Calculated properties

When NbZnI4 (C2/m) (on the lattice of NbCdI4) is calculated with BEEF-vdW, the mean density of states in a window of roughly ±0.2 eV centred on E_F is 0.785 states/eV per atom.

When Ti4InSiN2 (P-6m2) is calculated with DFT-PBEsol, the mean density of states in a window of roughly ±0.2 eV centred on E_F is 0.517 states/eV per atom.

We ran rMS-RPBEl on Ti6CoS2 (P-62m) and found that its mean density of states in a window of roughly ±0.2 eV centred on E_F is 0.620 states/eV per atom.

We ran PBEsol+SOC on UFeGa (P-62m) and found that its mean density of states in a window of roughly ±0.2 eV centred on E_F is 1.704 states/eV per atom, its highest spin moment of any atom is 0.540 μ_B and its maximum absolute site-resolved orbital moment m_orb is 0.476 μ_B.

We ran vdW-DF-cx on CrIr3Ru2 (Amm2) (-1.5% uniaxial strain along [010], other dimensions held) and found that its mean density of states in a window of roughly ±0.2 eV centred on E_F is 0.753 states/eV per atom.

We ran r2SCAN+rVV10 on NiTe2 (R-3m) and found that its mean density of states in a window of roughly ±0.2 eV centred on E_F is 0.574 states/eV per atom and its average Fermi velocity is 4.672 10⁵ m/s.

When Zr2Pt2GaAl (P-6m2) is calculated with DFT (LDA), the mean density of states in a window of roughly ±0.2 eV centred on E_F is 0.603 states/eV per atom.

We ran revTPSS on Au7Al (I4/mmm) and found that its mean density of states in a window of roughly ±0.2 eV centred on E_F is 0.285 states/eV per atom.

We ran r2SCAN-L on ZnScPdNi (F-43m) and found that its mean density of states in a window of roughly ±0.2 eV centred on E_F is 0.665 states/eV per atom and its average Fermi velocity is 5.045 10⁵ m/s.

We ran LDA (VWN) on Hf2VWC4 (C2/m) and found that its mean density of states in a window of roughly ±0.2 eV centred on E_F is 0.374 states/eV per atom.

When NaCu2LaP2 (P-3m1) is calculated with PBEsol+D3(BJ), the mean density of states in a window of roughly ±0.2 eV centred on E_F is 0.137 states/eV per atom.

When A15 V3Pt (Pm-3n) (-2% biaxial strain in the (001) plane) is calculated with DFT (LDA), the mean density of states in a window of roughly ±0.2 eV centred on E_F is 1.391 states/eV per atom.